Calculated properties

With GGA-PBEsol, we obtain for trigonal K2SrPbGe2O7 (space group P3) (remark: doubtful: the cell and its end members may not have kept one structure) an energy of mixing ΔE_mix (reference states: K2Pb2Ge2O7 and K2Sr2Ge2O7, both in space group P-3) of 0.492 meV per atom.